Calculations on CaLa2FeO6 [R-3] (uniaxial [0001] strain of +0.5%) with GGA-PBEsol yield a mean transverse strain of -0.137 %.